First-principles data

formula; symmetry; functional; result; experiment
β-bismuth oxide; -; r2SCAN+rVV10; formation energy -1.33 eV per atom; Bi2O3 (P21/c): formation enthalpy = -578 kJ/mol (298 K)
Zr3Mn4Ge4; Immm; PBEsol+DMFT at 600 K with a fixed double counting; magnetic-ion share of the DMFT DOS at the gap edge where that share is smaller (0 if gapless or if a wide band sets the gap) 0.00 %; -